{"formula": "ordered GaTe0.5Se0.5", "sg": "R3m", "case": "two-dimensional (2D) nanosheet, layer number N = 1", "xc": "PBE+D3(BJ)", "remark": "doubtful", "ionization energy [eV]": 5.08}
{"formula": "anhydrous lithium hydroxide (LiOH)", "sg": "P4/nmm", "case": "V_Li (q = 0) center, 48-atom cell, chemical potentials of the pure elements", "xc": "PET-OMat-S (machine-learned potential)", "remark": "doubtful: it includes the strain energy of another functional's geometry", "defect formation enthalpy ΔH_f [eV]": 3.33}
{"formula": "Ge3Si2C", "sg": "P3m1", "case": "Bi_Ge center (next to 3 Ge and 1 Si), substitution level 1/12", "xc": "r2SCAN meta-GGA", "density of states within about 0.4 eV of the Fermi energy [states/eV per atom]": 0.145}
{"formula": "rutile GeO2", "sg": "P42/mnm", "case": "neutral O interstitial, 48-atom cell, Ge-rich", "xc": "r²SCAN+D3(BJ)", "defect formation enthalpy ΔH_f [eV]": 6.93}